First-principles data

antiperovskite Co3PdN, transition: Curie by PBE linear response, Monte Carlo → Curie temperature by linear response 835 K
cobalt gold nitride (Co3AuN) (Pm-3m, #221), transition: Curie by PBE linear response, Monte Carlo → Curie temperature by linear response 643 K